Simulation summary

DFT (PBEsol) gives a (11$\bar{2}$0)-oriented surface of NiFe (space group R$\bar{3}$m, no. 166) (d$_{slab}$ = 8.7 Å) an average DOS within approximately ±0.2 eV of the Fermi level of 1.068 states/eV per atom, a spin polarization P close to the Fermi level of -58.27 % and a largest atomic spin magnetic moment of 2.915 Bohr magnetons.
DFT (PBE) gives InGa$_2$AsSb$_2$ (space group P3m1, no. 156) an average DOS within approximately ±0.2 eV of the Fermi level of 0.080 states/eV per atom.
AM05 gives a (11$\bar{2}$0)-oriented surface of LiVO$_2$ (space group R$\bar{3}$m, no. 166) (d$_{slab}$ = 6.9 Å) an average DOS within approximately ±0.2 eV of the Fermi level of 0.532 states/eV per atom.
DFT (r2SCAN) gives a (110)-oriented surface of B2 CoFe (d$_{slab}$ = 9.9 Å) an average DOS within approximately ±0.2 eV of the Fermi level of 0.417 states/eV per atom, a spin polarization P close to the Fermi level of -32.85 % and a largest atomic spin magnetic moment of 3.119 Bohr magnetons.
PBE+D3(BJ) predicts that a free-standing 2D crystal of NbSTe (space group R3m, no. 160) (3-layer stack) has an average DOS within approximately ±0.2 eV of the Fermi level of 1.077 states/eV per atom.
DFT (PBEsol) gives a (110)-oriented surface of TiPd$_2$Zn (space group P4/mmm, no. 123) (d$_{slab}$ = 9.1 Å) (remark: doubtful) an average DOS within approximately ±0.2 eV of the Fermi level of 0.815 states/eV per atom.
DFT (PBE) gives a slab cut parallel to the (001) plane of W (approximately 14 Å thick) an average DOS within approximately ±0.2 eV of the Fermi level of 0.714 states/eV per atom.
optB86b-vdW+U predicts that the (100) surface of TiNbO4 (space group Cmmm) (6.6 Å film) has an average DOS within approximately ±0.2 eV of the Fermi level of 0.354 states/eV per atom.